Simulation summary

Task: estimate the r²SCAN result for a P_S center (5-fold site) in Mn₂SnS₄ (Cmmm, No. 65) (site fraction 1/16).
Answer: lattice constant a 7.318 Å, lattice constant b 10.42 Å, lattice constant c 3.664 Å, mean distance from the doped site to its 5 nearest neighbours 2.542 Å and change in volume per atom -0.744 %

Q: What does PBEsol give for the (001) surface plane of ordered K₀.₅Li₀.₅CuCl₂ (I222, No. 23) (16.0 Å thin film)?
A: The ionization energy is 5.30 eV.

Q: What does HSE06 give for Mn substituting for V in Ta2VMoC2 (P3m1) (1 in 4) (remark: doubtful: a missing or small moment may come from starting with too little spin, or none)?
A: The substitution energy is 3.36 eV.

Task: estimate the SOGGA result for an Ag_Zr center in AlB2-type zirconium diboride (site fraction 1/8).
Answer: density of states within about 0.4 eV of the Fermi level 0.162 states/eV per atom

Task: estimate the TM result for Zr₄GaCo (I422, No. 97).
Answer: density of states within about 0.4 eV of the Fermi level 1.220 states/eV per atom

Q: What does r²SCAN give for a Bi_P center in chalcopyrite cadmium tin phosphide (site fraction 1/16)?
A: The substitution energy is 0.96 eV.

Q: What does PBEsol give for a (110) film of La₅ScZn₄ (around 8 Å in thickness)?
A: The lattice constant a is 5.224 Å, the lattice constant b is 19.06 Å, the mean distance to the nearest neighbour is 3.111 Å and the height between the outermost atoms is 5.181 Å.

Q: What does PBEsol give for the (001) surface plane of ordered Ge₀.₇₅Si₀.₂₅ (P2₁/m, No. 11) (13.0 Å layer with hydrogen surface passivation)?
A: The surface energy relative to the bulk and H2 molecules is 0.300 J/m².

Q: What does HSE06 give for Sb substituting for Sn in Pd6SnBi2 (Cm) (1 in 4)?
A: The density of states within about 0.4 eV of the Fermi level is 0.278 states/eV per atom.

Q: What does r2SCAN-L give for K₂LiAlP₂ (Ibam, No. 72)?
A: The mean electron mass is 0.59 m_e.

Q: What does HSE06 give for a Hg_Cu center in CaCu₂O₄ (Pmna, No. 53) (site fraction 1/8)?
A: The calculated widest gap near the Fermi level is 1.589 eV, the calculated gap between filled and empty levels is 1.589 eV, the net spin moment of the cell is 1 μB and the largest spin moment on one atom is 0.235 μB.

Task: estimate the HSE06 result for a Si_P center (next to 1 La, 2 Sc and 3 Y) in LaY₂ScP₄ (P2/m, No. 10) (site fraction 1/16).
Answer: substitution energy 2.88 eV

Task: estimate the r2SCAN+D3(BJ)-ATM result for a neutral v_Ag center in AgVF₆ (R-3, No. 148) (vs. pure elements, 32 atoms/cell).
Answer: defect formation energy 2.09 eV

Q: What does r2SCAN+D3(BJ) give for a sheet of HfTaSe (P4/nmm) (1 layer)?
A: The cleavage energy is 0.70 J/m2.

Task: estimate the r2SCAN+D3(BJ) result for a Nb_Ti center (next to 8 Ru) in Ti₄MoRu₃ (P4/mmm, No. 123) (site fraction 1/16).
Answer: density of states within about 0.4 eV of the Fermi level 0.524 states/eV per atom

Q: What does PBEsol give for the (0001) surface plane of MnNi₃ (R-3m, No. 166) (16.2 Å thin film)?
A: The mean distance to the nearest neighbour is 2.450 Å, the distance between the film's outermost nuclei is 14.15 Å and the shortest distance between two atoms is 2.431 Å.

Q: What does HSE06 give for a neutral Siᵢ center in SnSi₂As₄ (P-42m, No. 111) (vs. pure elements, 28 atoms/cell) (remark: doubtful: it includes the strain energy of another functional's geometry)?
A: The defect formation energy is 2.23 eV.

Q: What does SevenNet-0 (machine-learned potential) give for the (10-10) surface of Ba2Cu6P3 (P-62m) (13.3 Å film)?
A: The surface energy is 0.38 J/m2.

Q: What does HSE06 give for a neutral V_As center (site 3 of 3) in In₂Al₅P₄As₃ (R3m, No. 160) (42-atom supercell) (remark: doubtful)?
A: The net spin moment of the cell is 1 μB.

Task: estimate the v2-sregTM result for a S_P center (site 2 of 3) in In₆N₂P₃Sb (Pm, No. 6) (site fraction 1/6).
Answer: density of states within about 0.4 eV of the Fermi level 0.156 states/eV per atom

Q: What does MACE-MPA-0 (machine-learned potential) give for Sr₅Ta₃SbO₁₅ (P3m1, No. 156) (remark: doubtful: the cell and its end members may not have kept one structure)?
A: The energy of mixing from Sr5Ta4O15 and Sr5Sb4O15 in the P-3m1 structure is 1.055 meV/atom.

Q: What does PBEsol give for a Be_Li center in lithium oxide (Fm-3m, No. 225) (site fraction 1/32) (remark: doubtful)?
A: The substitution energy is 2.55 eV.

Task: estimate the DD-PBE0 result for silicon carbide (P3m1, No. 156).
Answer: calculated widest gap near the Fermi level 2.728 eV and calculated gap between filled and empty levels 2.728 eV
Experiment gives SiC (4H, P63mc) a band gap of 3.28 eV.

Q: What does HSE06 give for the (10-10) surface plane of TiCu₃Al₂ (P6₃/mmc, No. 194) (7.1 Å thin film) (remark: doubtful: it includes the strain energy of another functional's geometry)?
A: The surface energy is 1.90 J/m2.